{"compound": "NdGaO3 (001) [Pnma] on top of MgS (100) [Fm-3m]", "method": "r2SCAN+rVV10", "ideal work of separation (W_sep) [J/m2]": 0.95, "smallest cross-interface atomic separation [Å]": 2.04, "interfacial dipole shift [eV]": -0.04}
{"compound": "interface between CuZn (110) and Ti2N (110) (anti-rutile structure)", "method": "r2SCAN+rVV10", "separation work [J/m2]": 2.95, "adhesion energy W_ad (capped at twice the metal's surface energy) [J/m2]": 2.95, "angle of contact [deg]": 34, "interface spacing [Å]": 1.30}